- Fe4Sb12Th [#204]: DFT (r2SCAN) ε_∞ (r2SCAN) 31.55
- Mo2O6W [#136], temperature: 300: r²SCAN+U r2SCAN+U BTE 4ph share of heat-carrying phonon scattering at room temperature 3.0 %, Λ_50 (r2SCAN+U phonon BTE, 300 K) 120.5 nm